Calculated properties

L21 Co2MnGa, ruthenium atom occupying a manganese lattice site, 1 out of 8
functional: DFT (r2SCAN)
energy of substitution: 0.4 eV